DFT results

With ωB97X-D3(BJ), we obtain for the transition state of the gas-phase ligand exchange Ti(CH3)CpCl2 + Al(CH3)3 → Ti(CH3)2CpCl + Al(CH3)2Cl (singlet path, step 2 of 2) a scissile Ti–Cl bond distance of 3.87 Å, a bond order (Mayer) of the Ti–Cl bond broken on going from reactants to products of 0.03, a scissile Al–C bond distance of 2.41 Å, a bond order (Mayer) of the Al–C bond broken on going from reactants to products of 0.26, a r(Ti–C) for the bond made in the reaction of 2.13 Å and a titanium-carbon bond order from Mayer analysis for the bond that the reaction forms of 0.94.

With ωB97X-D3(BJ), we obtain for the gas-phase conversion of TiHCl₃ to TiH₂Cl₂ via protonolysis by H₂ with release of HCl a R_Ti–Cl (reacting bond in reactant 1) of 2.16 Å, a Mayer bond index for the Ti-Cl bond that reacts in the first reactant of 1.17, a Hirshfeld stockholder charge of the first reactant's titanium atom of 0.44 e, a hydrogen-hydrogen internuclear separation in the reacting bond of the second reactant of 0.76 Å and an order of the reacting hydrogen-hydrogen bond in the second reactant from Mayer analysis of 1.00.